Computed values

| formula | symmetry | system | theory | result |
|---|---|---|---|---|
| Sn2TeS3 | C2/m | - | HSE06 hybrid DFT | high-frequency relative permittivity 8.11; refractive index n 2.85; optical birefringence 0.433; below-gap reflectance 0.231; electronic polarisability 25.9 Å³ per formula unit |
| Li7NbO6 | R3 | - | r2SCAN meta-GGA | mean Li on-site force constant 88 N/m; mean Nb on-site force constant 493 N/m; mean O on-site force constant 188 N/m |
| Sr₆HoSc(BO₃)₆ | R-3, #148 | at 600 K | r2SCAN meta-GGA | Λ_median of heat-carrying phonons 7.2 nm; median group velocity vg of the heat carriers 2.8 km s⁻¹; thermal-conductivity-weighted median phonon lifetime 1.8 ps |
| Zr₃SnO₈ | P-43m, #215 | - | r2SCAN meta-GGA | maximum squared thickness-shear coupling factor 29.6 %; maximum clamped-film piezoelectric constant e31,f 3.63 C/m2; maximum energy harvesting figure of merit 38.1 GPa |